Calculated properties

Compound, Symmetry, Case, Functional, Remark, net magnetic moment μ [μB/atom]
tetragonal SmTiGe, "I4/mmm, tetragonal", -, GGA-PBEsol, -, 2.23
BaVNiAs2, I-4m2, -, r²SCAN, -, 0.23
orthorhombic Mn6Co5Pt (0 0 1), "Immm, orthorhombic", 12.1 Å film, HISS, "doubtful: the cells may be in different spin or electronic states, so their differences needn't come from the stated change", 2.69
Y2NiF8, C2/m, "(001) surface, 8.6 Å film", r²SCAN, -, 0.18